At the r²SCAN level, Mo$_{2}$Na$_{2}$O$_{7}$ (Cmce, No. 64) shows a volume of 14.2 Å³ per atom.
According to r²SCAN, CaAlGeN3 (Cc) has a volume of 12.5 Å³ per atom.